[BEEF-vdW] Zr6N5O (C2/m, No. 12): electronic DOS in a window of about ±0.4 eV centered on the Fermi energy = 0.362 states/eV per atom
[DFT-PBEsol] TaTi2ZrN4 (P2/m, No. 10), fluorine incorporated on the nitrogen sublattice (FN) (next to 2 Ta, 3 Ti and 1 Zr), site fraction 1/16: electronic DOS in a window of about ±0.4 eV centered on the Fermi energy = 0.387 states/eV per atom
[DFT-PBEsol] Ag2AuGeSe4 (I-4, No. 82), neutral interstitial helium (He_i), 32-site supercell: electronic DOS in a window of about ±0.4 eV centered on the Fermi energy = 0.462 states/eV per atom
[DFT-r2SCAN] GaAlRh2Ge (Cm, No. 8): electronic DOS in a window of about ±0.4 eV centered on the Fermi energy = 0.411 states/eV per atom, enthalpy of mixing ΔH_mix from the P-3m1 end members Rh2Ga2Ge and Rh2Al2Ge = -4.686 meV/atom